Calculated properties

Calculations on the (010) surface of BaScAuSe3 [P21/m] (4.1 Å film) with r2SCAN+SOC (remark: doubtful: it includes the strain energy of another functional's geometry) yield a surface energy of 0.39 J m⁻².
Calculations on neptunium diarsenide (NpAs₂) [P4/nmm] with HSE12s yield a DOS near E_F (about ±0.2 eV) of 0.268 states/eV per atom, a spin polarization P close to the Fermi level of 12.58 % and a largest on-site spin moment of 2.968 μ_B. In the lab, NpAs2 (P4/nmm) shows an ordered moment of 1.45 μB (ZrSiS type, for Np).